According to r²SCAN, B2 LuCu has a volume of 19.0 Å3/atom.